Computed values

Q: What does r2SCAN give for Sc4SbAsTe2 (P2/m, #10)?
A: The resistivity times mean free path along worst axis is 27.7 ×10⁻¹⁶ Ω m².

Task: estimate the r2SCAN result for Cu3Ir (R-3m, #166).
Answer: states at Fermi level with spin-orbit coupling 0.49 per eV per atom and cohesive energy with spin-orbit coupling 4.47 eV/atom

Task: estimate the r2SCAN result for GaMo2TiC2 (P63/mmc, #194).
Answer: unscreened plasma energy of free electrons 3.36 eV, least unscreened plasma energy over polarisations 2.09 eV, lowest plasmon 22.73 eV, sunlight absorbed by an opaque piece 47 %, daylight through a 10 nm film 24 % and width of hyperbolic range 0.00 eV

Task: estimate the r2SCAN result for Bi6MgO8(SO4)2 (C2).
Answer: elastic constant (C11) 65.9 GPa, elastic constant (C12) 24.7 GPa, elastic constant (C13) 39.8 GPa, elastic constant (C22) 101 GPa, elastic constant (C23) 24.5 GPa and elastic constant (C33) 105 GPa

Q: What does r2SCAN give for Al2Pt5Sc (I4/mmm, #139)?
A: The shear modulus is 88.9 GPa, the Young's modulus is 234 GPa, the Poisson ratio is 0.31, the density is 14.8 g/cm³, the hydrostatic bulk modulus is 210 GPa and the universal anisotropy index is 0.34.

Q: What does r2SCAN give for AlPd9Nb2 (P4/mmm, #123)?
A: The electrons per atom (filled shells, Nb 4d) is 4.0, the band centre from the Fermi level (filled shells, Nb 4d) is -3.66 eV, the electrons per atom (filled shells, Pd 4d) is 9.2, the band centre from the Fermi level (filled shells, Pd 4d) is -3.85 eV, the electrons per atom (filled shells, Al 3p) is 2.0 and the band centre from the Fermi level (filled shells, Al 3p) is -4.26 eV.

Q: What does r²SCAN+rVV10 give for ordered Mg0.75Hg0.25Se (Pmn21, #31)?
A: The shear modulus is 15.4 GPa, the Young's modulus is 42.1 GPa, the Poisson ratio is 0.36, the density is 4.57 g/cm³, the hydrostatic bulk modulus is 50.9 GPa and the universal anisotropy index is 0.18.

Task: estimate the r2SCAN result for AgCrHfS4 (Imma).
Answer: mean Bader basin volume (Ag) 21.3 Å³, mean Bader basin volume (Cr) 10.1 Å³, mean Bader basin volume (Hf) 12.3 Å³ and mean Bader basin volume (S) 24.8 Å³